| Crystal | Case | Theory | Remark | Breaking C-I bond distance at the TS [angstrom] | TS imaginary mode frequency with a frozen slab (absolute value) [cm-1] | Bader charge on the adsorbate in the transition state (net) [e] | ZPE correction to Ea,fwd [eV] |
|---|---|---|---|---|---|---|---|
| CH3CH2I* → C2H5* + I* on Ru(0001) already carrying 2.0 × 10¹⁴ CH2CHCHCH2/cm² | surface cell area 1.02 nm² | rev-vdW-DF2 | the barrier may be too low, as DFT didn't follow the whole path | 2.87 | 98 | -0.17 | -0.07 |